* amorphous In-Zn oxide (In:Zn = 1:2), Zn atom (bonded to 4 O; 2.93 Å from the defect) at an O vacancy holding one H (charge +1; as H on metal; the missing O was bonded to 2 In and 2 Zn; nearest metals Zn at 2.0 Å, In at 2.1 Å, Zn at 2.1 Å, In at 2.5 Å and Zn at 2.9 Å): r2SCAN meta-GGA (remark: not checked against measurements; a learned potential made the glass; without the cell's charged background, about 0.2 eV higher per unit of positive charge; with the core hole its sign may differ) ΔE_B(Zn 1s, initial state) with respect to the pristine-film Zn average -0.20 eV, Zn 1s binding energy shift in the initial-state approximation, relative to the same atom without the defect 0.06 eV
* amorphous In-Ga-Zn oxide (In:Ga:Zn = 5:1:6), Zn atom (neighbours O at 1.97, 1.99 and 2.05 Å; H at 1.64 Å; nearest metal Zn at 2.83 Å; 1.64 Å from the defect) at interstitial H (charge -1; as H on metal; nearest metals Zn at 1.6 Å, In at 2.0 Å, In at 3.3 Å, In at 3.3 Å and Zn at 3.4 Å): r2SCAN meta-GGA (remark: not checked against measurements; a learned potential made the glass; usually not the lowest form at this charge; without the cell's charged background, about 0.2 eV higher per unit of positive charge; with the core hole its sign may differ) ΔE_B(Zn 1s, initial state) with respect to the pristine-film Zn average 0.12 eV, Zn 1s binding energy shift in the initial-state approximation, relative to the same atom without the defect -0.46 eV
* amorphous ternary oxide containing indium and zinc in a mole ratio of 1 to 3, Zn atom (bonded to 5 O; 3.58 Å from the defect) at an O vacancy holding one H (charge -1; as H on metal; the missing O was bonded to 1 In and 3 Zn; nearest metals In at 1.5 Å, Zn at 1.8 Å, Zn at 1.9 Å, Zn at 2.2 Å and In at 3.3 Å): r2SCAN meta-GGA (remark: not checked against measurements; a learned potential made the glass; it may ionize in a larger cell; metals trap two of the electrons, and in HSE06 such forms are almost never as stable as charge +1; without the cell's charged background, about 0.2 eV higher per unit of positive charge; with the core hole its sign may differ) ΔE_B(Zn 1s, initial state) with respect to the pristine-film Zn average 0.11 eV, Zn 1s binding energy shift in the initial-state approximation, relative to the same atom without the defect -0.22 eV
* amorphous multicomponent oxide with In, Ga and Zn cations in a mole ratio of 2:1:3, Zn atom (bonded to 4 O; 3.64 Å from the defect) at an O vacancy (charge 0; the missing O was bonded to 2 In and 1 Zn; nearest metals In at 1.7 Å, In at 2.2 Å, Zn at 2.4 Å, In at 3.0 Å and In at 3.1 Å): r2SCAN meta-GGA (remark: not checked against measurements; a learned potential made the glass; with the core hole its sign may differ) ΔE_B(Zn 1s, initial state) with respect to the pristine-film Zn average 0.27 eV, Zn 1s binding energy shift in the initial-state approximation, relative to the same atom without the defect 0.02 eV
* amorphous Ga-Zn oxide (Ga:Zn = 1:1), Zn atom (bonded to 5 O; 3.74 Å from the defect) at an O vacancy holding two H (charge 0; as two H on metals; the missing O was bonded to 2 Ga and 1 Zn; nearest metals Ga at 1.7 Å, Ga at 2.0 Å, Zn at 2.4 Å, Zn at 3.0 Å and Zn at 3.3 Å): r2SCAN meta-GGA (remark: not checked against measurements; a learned potential made the glass; with the core hole its sign may differ) ΔE_B(Zn 1s, initial state) with respect to the pristine-film Zn average -0.57 eV, Zn 1s binding energy shift in the initial-state approximation, relative to the same atom without the defect -0.04 eV
* amorphous multicomponent oxide with In, Ga and Zn cations in a mole ratio of 1:3:2, Zn atom (bonded to 4 O; 3.41 Å from the defect) at interstitial H (charge -1; as H on metal; nearest metals In at 1.9 Å, Ga at 1.9 Å, Zn at 2.0 Å, Ga at 3.1 Å and Ga at 3.3 Å): r2SCAN meta-GGA (remark: not checked against measurements; a learned potential made the glass; usually not the lowest form at this charge; without the cell's charged background, about 0.2 eV higher per unit of positive charge; with the core hole its sign may differ) ΔE_B(Zn 1s, initial state) with respect to the pristine-film Zn average -0.21 eV, Zn 1s binding energy shift in the initial-state approximation, relative to the same atom without the defect 0.02 eV
* amorphous multicomponent oxide with In, Ga and Zn cations in a mole ratio of 1:3:6, Zn atom (bonded to 3 O and 1 H; to 4 O without the defect; 1.72 Å from the defect) at interstitial H (charge -1; as H on metal; nearest metals Zn at 1.6 Å, Zn at 1.7 Å, Zn at 2.8 Å, Zn at 2.8 Å and Ga at 2.9 Å): r2SCAN meta-GGA (remark: not checked against measurements; a learned potential made the glass; usually not the lowest form at this charge; includes a lasting rearrangement of the glass; without the cell's charged background, about 0.2 eV higher per unit of positive charge; with the core hole its sign may differ) ΔE_B(Zn 1s, initial state) with respect to the pristine-film Zn average 0.50 eV, Zn 1s binding energy shift in the initial-state approximation, relative to the same atom without the defect 0.13 eV
* amorphous Ga-Zn oxide (Ga:Zn = 1:5), Zn atom (bonded to 5 O; to 4 O without the defect; 2.31 Å from the defect) at interstitial H (charge -1; as a hydroxyl; nearest metals Zn at 2.3 Å, Zn at 2.3 Å, Ga at 2.4 Å, Zn at 2.4 Å and Zn at 2.6 Å): r2SCAN meta-GGA (remark: not checked against measurements; a learned potential made the glass; it may ionize in a larger cell; metals trap two of the electrons, and in HSE06 such forms are almost never as stable as charge +1; without the cell's charged background, about 0.2 eV higher per unit of positive charge; with the core hole its sign may differ) ΔE_B(Zn 1s, initial state) with respect to the pristine-film Zn average -0.21 eV, Zn 1s binding energy shift in the initial-state approximation, relative to the same atom without the defect -0.43 eV
* amorphous Ga-Zn oxide (Ga:Zn = 2:1), Zn atom (bonded to 3 O and 1 H; to 4 O without the defect; 1.84 Å from the defect) at an O vacancy holding one H (charge +1; as H on metal; the missing O was bonded to 2 Ga and 1 Zn; nearest metals Zn at 1.9 Å, Ga at 2.0 Å, Ga at 2.5 Å, Ga at 3.1 Å and Ga at 3.2 Å): r2SCAN meta-GGA (remark: not checked against measurements; a learned potential made the glass; without the cell's charged background, about 0.2 eV higher per unit of positive charge; with the core hole its sign may differ) ΔE_B(Zn 1s, initial state) with respect to the pristine-film Zn average 1.27 eV, Zn 1s binding energy shift in the initial-state approximation, relative to the same atom without the defect 0.97 eV
* amorphous ternary oxide containing gallium and zinc in a mole ratio of 1 to 2, Zn atom (neighbours O at 1.90, 1.90, 1.98 and 2.28 Å; nearest metal Ga at 2.92 Å; 2.72 Å from the defect) at interstitial H (charge +1; as a hydroxyl; nearest metals Ga at 2.4 Å, Zn at 2.5 Å, Zn at 2.5 Å, Zn at 2.7 Å and Zn at 2.7 Å): r2SCAN meta-GGA (remark: not checked against measurements; a learned potential made the glass; includes a lasting rearrangement of the glass; without the cell's charged background, about 0.2 eV higher per unit of positive charge; with the core hole its sign may differ) ΔE_B(Zn 1s, initial state) with respect to the pristine-film Zn average -0.16 eV, Zn 1s binding energy shift in the initial-state approximation, relative to the same atom without the defect -0.42 eV
* amorphous multicomponent oxide with In, Ga and Zn cations in a mole ratio of 2:1:2, Zn atom (bonded to 4 O; to 5 O without the defect; 3.31 Å from the defect) at interstitial H (charge -1; as a hydroxyl; nearest metals Ga at 2.3 Å, Zn at 2.4 Å, In at 2.9 Å, Zn at 3.1 Å and In at 3.3 Å): r2SCAN meta-GGA (remark: not checked against measurements; a learned potential made the glass; the structure isn't a minimum in HSE06; metals trap two of the electrons, and in HSE06 such forms are almost never as stable as charge +1; includes a lasting rearrangement of the glass; without the cell's charged background, about 0.2 eV higher per unit of positive charge; with the core hole its sign may differ) ΔE_B(Zn 1s, initial state) with respect to the pristine-film Zn average -0.43 eV, Zn 1s binding energy shift in the initial-state approximation, relative to the same atom without the defect -0.34 eV
* amorphous ternary oxide containing indium and zinc in a mole ratio of 5 to 1, Zn atom (bonded to 5 O; 2.94 Å from the defect) at an O vacancy holding one H (charge +1; as H on metal; the missing O was bonded to 3 In; nearest metals In at 2.0 Å, In at 2.3 Å, In at 2.3 Å, Zn at 3.0 Å and In at 3.4 Å): r2SCAN meta-GGA (remark: not checked against measurements; a learned potential made the glass; without the cell's charged background, about 0.2 eV higher per unit of positive charge; with the core hole its sign may differ) ΔE_B(Zn 1s, initial state) with respect to the pristine-film Zn average 0.04 eV, Zn 1s binding energy shift in the initial-state approximation, relative to the same atom without the defect 0.08 eV
* amorphous ternary oxide containing indium and zinc in a mole ratio of 2 to 1, Zn atom (bonded to 3 O; 3.83 Å from the defect) at an O vacancy (charge 0; the missing O was bonded to 3 In; nearest metals In at 1.6 Å, In at 2.0 Å, In at 2.1 Å, Zn at 3.6 Å and Zn at 3.6 Å): r2SCAN meta-GGA (remark: not checked against measurements; a learned potential made the glass; with the core hole its sign may differ) ΔE_B(Zn 1s, initial state) with respect to the pristine-film Zn average 0.66 eV, Zn 1s binding energy shift in the initial-state approximation, relative to the same atom without the defect 0.04 eV
* amorphous In-Ga-Zn oxide (In:Ga:Zn = 1:2:1), Zn atom (bonded to 3 O and 1 H; to 4 O without the defect; 1.77 Å from the defect) at interstitial H (charge -1; as H on metal; nearest metals Zn at 1.6 Å, Zn at 1.8 Å, Zn at 2.9 Å, In at 3.3 Å and Ga at 3.5 Å): r2SCAN meta-GGA (remark: not checked against measurements; a learned potential made the glass; usually not the lowest form at this charge; includes a lasting rearrangement of the glass; without the cell's charged background, about 0.2 eV higher per unit of positive charge; with the core hole its sign may differ) ΔE_B(Zn 1s, initial state) with respect to the pristine-film Zn average 0.15 eV, Zn 1s binding energy shift in the initial-state approximation, relative to the same atom without the defect 0.52 eV
* amorphous ternary oxide containing indium and zinc in a mole ratio of 1 to 1, Zn atom (bonded to 4 O; 3.58 Å from the defect) at an O vacancy holding one H (charge +1; as H on metal; the missing O was bonded to 1 In and 2 Zn; nearest metals Zn at 1.7 Å, Zn at 1.9 Å, In at 2.2 Å, Zn at 3.3 Å and Zn at 3.5 Å): r2SCAN meta-GGA (remark: not checked against measurements; a learned potential made the glass; without the cell's charged background, about 0.2 eV higher per unit of positive charge; with the core hole its sign may differ) ΔE_B(Zn 1s, initial state) with respect to the pristine-film Zn average 0.17 eV, Zn 1s binding energy shift in the initial-state approximation, relative to the same atom without the defect 0.07 eV
* amorphous multicomponent oxide with In, Ga and Zn cations in a mole ratio of 1:1:4, Zn atom (bonded to 4 O; 3.79 Å from the defect) at an O vacancy holding one H (charge -1; as H on metal; the missing O was bonded to 1 In and 2 Zn; nearest metals Zn at 1.6 Å, Zn at 1.8 Å, In at 1.8 Å, In at 2.8 Å and Zn at 2.8 Å): r2SCAN meta-GGA (remark: not checked against measurements; a learned potential made the glass; metals trap two of the electrons, and in HSE06 such forms are almost never as stable as charge +1; without the cell's charged background, about 0.2 eV higher per unit of positive charge; with the core hole its sign may differ) ΔE_B(Zn 1s, initial state) with respect to the pristine-film Zn average 0.36 eV, Zn 1s binding energy shift in the initial-state approximation, relative to the same atom without the defect -0.03 eV